Compound & Space group & System & Functional & Remark & Result \\
\hline
one antimony atom on an unsupported 1T-PtSe2 monolayer with two selenium vacancies, one on each side, at the closest possible distance & - & at its final position after adsorption & r2SCAN+rVV10 & - & Bader charge of Sb 0.68 e; Hirshfeld moment of Sb 0.15 μB; net spin moment 1 μB; shortest Sb-Pt distance 2.61 Å \\
amorphous In-Ga-Zn oxide (In:Ga:Zn = 4:2:3) & - & O vacancy (charge +1; the missing O was bonded to 1 In, 1 Ga and 1 Zn; nearest metals Ga at 1.9 Å, Zn at 2.4 Å, In at 2.5 Å, Zn at 2.9 Å and In at 3.5 Å) & LAK on r2SCAN geometries & not checked against measurements; a learned potential made the glass; it may ionize in a larger cell; this form is never the stable one in HSE06 & standard deviation of the whole ESR pattern from In, Ga and H hyperfine splittings 107.7 mT; standard deviation of the whole ESR pattern from In, Ga and H hyperfine splittings (without the nucleus that adds most) 26.0 mT; participation ratio of the spin (as a share of a cell of about 170 atoms) 0.033 \\
ordered Hf0.5Zr0.5O2 & Pc, No. 7 & interstitial O (O_i), polar orthorhombic phase, Hf and Zr in alternate (001) planes, charge +1, spin 1/2, about C1 symmetry, nucleus: Zr with 7 O at 2.03 to 2.28 Å, 4.57 Å from the atom with the most spin & DD-PBE0 on HSE06 geometries & this charge is never the stable one & quadrupole coupling eQVzz/h of ⁹¹Zr 17.8 MHz; net spin on the atom (in its Voronoi cell) 0.002 electrons \\
CF/W(110) adsorption system & - & - & RPBE//rev-vdW-DF2 & the same calculation in rev-vdW-DF2 missed its lab check & formation energy (against CH4(g), HF(g) and H2(g)) 1.31 eV \\
amorphous phase of InGaZnO4 (270 K/ps quench) & - & In atom (bonded to 5 O; 3.23 Å from the defect) at an O vacancy holding two H (charge 0; as two H on metals; the missing O was bonded to 2 In and 2 Ga; nearest metals Ga at 1.8 Å, In at 2.1 Å, Ga at 2.4 Å, In at 2.5 Å and In at 3.6 Å) & LAK on r2SCAN geometries & such values missed their lab check, which had only other elements; a learned potential made the glass; the sign means little, as η is near 1 & quadrupole coupling C_Q of ¹¹⁵In -233 MHz \\
amorphous In-Ga-Zn oxide (In:Ga:Zn = 5:1:3) & - & O atom (bonded to 1 In, 1 Ga and 2 Zn; 2.59 Å from the defect) at an O vacancy holding one H (charge -1; as H on metal; the missing O was bonded to 1 Ga and 2 Zn; nearest metals In at 1.6 Å, In at 1.8 Å, Zn at 1.9 Å, Zn at 3.5 Å and In at 3.6 Å) & LAK on r2SCAN geometries & such values missed their lab check; a learned potential made the glass; it may ionize in a larger cell; metals trap two of the electrons, and in HSE06 such forms are almost never as stable as charge +1 & quadrupole coupling C_Q of ¹⁷O -2.04 MHz \\
Ru & P63/mmc, No. 194 & bound vacancy–hydrogen pair, H neighboring 3 Ru, incl. vacancy formation, μ_H from H2(g) & r2SCAN+rVV10 on rescaled r2SCAN geometries & not checked against measurements & solution energy (without zero-point energy) 2.72 eV; solution energy (with zero-point energy from r2SCAN) 2.76 eV \\
CH3C(O)NC* dissociation to CH2C(O)NC* + H* at the (111) surface of nickel & - & - & optB88-vdW//rev-vdW-DF2 & the same calculation in rev-vdW-DF2 missed its lab check & activation barrier from the adsorbed reactant 1.48 eV \\
SiO2(101) surface (α-cristobalite) bearing 4.9 OH/nm² as single silanols & - & reaction O-Hf(NEt2)3* + H2O + H2O → O-Hf(NEt2)2(OH)* + HNEt2 + H2O (co-reactant's ligand exchange; following O-H* + Hf(NEt2)4 → O-Hf(NEt2)3* + HNEt2; the grafted Hf is bonded to one O and one OH of the surface), surface cell area 1.63 nm² & RPBE//r2SCAN+rVV10 & r2SCAN+rVV10 missed its lab check on barriers; a barrierless path may exist; a higher saddle may lie on the way; a lower path may exist & activation barrier (from the adsorbed state) 0.71 eV; transition-state energy (relative to the separated reactants) 0.08 eV \\
O interstitial in amorphous In-Ga-Zn-O (In:Ga:Zn = 1:1:2) & - & at a site where it rests at charge 0 as a peroxide ion, with O bonded to Ga at 1.90 Å, In at 2.47 Å, and O bonded to Ga at 1.89 Å, Zn at 2.03 Å & DFT-r2SCAN & a learned potential made the glass; not checked against measurements, and a related check on crystals missed; one site in one model; includes a lasting rearrangement of the glass & transition level above valence band (0/-2) 0.83 eV \\
CuAl2 & I4/mcm, No. 140 & self-supporting film (orientation (101), thickness 1.12 nm), 18-atomic-layer slab, Al-terminated on both sides, unrelaxed spacing of 0.34 Å to the subsurface Cu layer & PBEsol on rescaled r2SCAN geometries & this method missed its lab check on elements' work functions; partly reconstructed from the ideal cut & work function 4.50 eV \\
Si-doped tetragonal HfO2 (P42/nmc) with 6.25% of the cation sites substituted & - & epitaxial constraint: polar phase (111), biaxial strain -1%, orientation of lowest energy for this phase, 1 SQS, Hf30Si2O64 & DFT (LDA) & not checked against measurements; the tetragonal cell is distorted, and is tetragonal only on average & shortest edge of the pseudocubic cell 4.996 Å; middle edge of the pseudocubic cell 5.024 Å; longest edge of the pseudocubic cell 5.139 Å \\